Calculated properties

At the optB88-vdW level, HfO$_{8}$TiZr$_{2}$ [P$\bar{4}$2m] shows a volume per atom of 11.0 Å^3/atom.
At the PET-OMAD-S (machine-learned potential) level, PbSSeSn [R3m] shows a volume per atom of 26.0 Å^3/atom.
According to GGA-PBE, IK$_{2}$MnP [Ima2] (non-spin-polarized) has a volume per atom of 30.4 Å^3/atom.
At the rigid-ion Morse (force field) level, ordered Mg$_{0.4}$Zn$_{0.6}$O [R$\bar{3}$m] (under uniaxial strain of +2% in the [11$\bar{2}$0] direction) shows a volume per atom of 9.3 Å^3/atom.